{"compound": "orthorhombic ordered FrRb3Te1.5Se0.5", "space_group": "Fmm2", "method": "PBEsol", "atomic volume [Å³ per atom]": 50}
{"compound": "tetragonal NbGeP", "space_group": "P4/nmm", "method": "PET-MAD-S 1.6 (machine-learned potential)", "formation energy per atom [eV/atom]": -0.6}
{"compound": "trigonal ordered GaTe0.5S0.5", "space_group": "P-3m1", "system": "+6.75% shear deformation between [1-100] and [0001]", "method": "SOGGA11", "theoretical energy band gap [eV]": 1.0}
{"compound": "Pb2ZnS3", "space_group": "Immm", "method": "rVV10+SOC", "atomic volume [Å³ per atom]": 24}